DFT results

crystal	space group	method	result
tetragonal MgIn12Sn3	No. 123	r²SCAN	plasma frequency 7.37 eV; rms Fermi velocity 11.2 ×10⁵ m/s; resistivity times mean free path 10.8 ×10⁻¹⁶ Ω m²; lowest plasma frequency 6.55 eV; highest plasma frequency 7.75 eV; resistivity times mean free path along best axis 9.82 ×10⁻¹⁶ Ω m²
tetragonal Mg2Pd8P	No. 123	r²SCAN	plasma frequency 4.51 eV; rms Fermi velocity 5.32 ×10⁵ m/s; resistivity times mean free path 14.0 ×10⁻¹⁶ Ω m²; lowest plasma frequency 4.37 eV; highest plasma frequency 4.57 eV; resistivity times mean free path along best axis 13.8 ×10⁻¹⁶ Ω m²
orthorhombic MnFe4	No. 69	r²SCAN	plasma frequency 4.06 eV; rms Fermi velocity 3.16 ×10⁵ m/s; resistivity times mean free path 11.4 ×10⁻¹⁶ Ω m²; lowest plasma frequency 1.35 eV; highest plasma frequency 4.89 eV; resistivity times mean free path along best axis 7.21 ×10⁻¹⁶ Ω m²
triclinic Nb2V4W5	No. 2	r²SCAN	plasma frequency 5.36 eV; rms Fermi velocity 4.39 ×10⁵ m/s; resistivity times mean free path 8.55 ×10⁻¹⁶ Ω m²; lowest plasma frequency 4.89 eV; highest plasma frequency 5.79 eV; resistivity times mean free path along best axis 7.06 ×10⁻¹⁶ Ω m²
tetragonal ScHf4Zr4	No. 139	r²SCAN	plasma frequency 3.90 eV; rms Fermi velocity 3.07 ×10⁵ m/s; resistivity times mean free path 10.9 ×10⁻¹⁶ Ω m²; lowest plasma frequency 3.77 eV; highest plasma frequency 4.16 eV; resistivity times mean free path along best axis 9.36 ×10⁻¹⁶ Ω m²
hexagonal YTa2B6	No. 191	r²SCAN	plasma frequency 6.44 eV; rms Fermi velocity 8.87 ×10⁵ m/s; resistivity times mean free path 10.8 ×10⁻¹⁶ Ω m²; lowest plasma frequency 6.21 eV; highest plasma frequency 6.56 eV; resistivity times mean free path along best axis 10.7 ×10⁻¹⁶ Ω m²
cubic PdPtCuIn	No. 216	r²SCAN	plasma frequency 7.12 eV; rms Fermi velocity 8.80 ×10⁵ m/s; resistivity times mean free path 8.93 ×10⁻¹⁶ Ω m²
Th6TcIn2	P-62m	r²SCAN	plasma frequency 3.36 eV; rms Fermi velocity 3.98 ×10⁵ m/s; resistivity times mean free path 18.7 ×10⁻¹⁶ Ω m²; lowest plasma frequency 2.58 eV; highest plasma frequency 4.52 eV; resistivity times mean free path along best axis 11.1 ×10⁻¹⁶ Ω m²